First-principles data

Crystal & Space group & Case & Method & Theoretical band gap [eV] \\
\hline
Sn3CuSr & I4mm, no. 107 & fixed SrCuGe3 cell & HSE & 0.00 \\
Ti4AlC2As & P-6m2 & - & r²SCAN & 0.00 \\
Al3ZnTi2 & P63/mmc, no. 194 & - & DFT-LDA & 0.00 \\
ordered W0.75Mo0.25C & P-6m2, no. 187 & - & mBEEF & 0.00 \\
Ti2WVSi4 & Pmm2, no. 25 & - & HSE & 0.00 \\
TaHf3C2N2 & P4/mmm, no. 123 & - & HSE & 0.00 \\
Ga2Cu6N & Fm-3m, no. 225 & - & r2SCAN-L & 0.00 \\
BaFI & P-6m2, no. 187 & - & GGA-PBEsol & 3.53 \\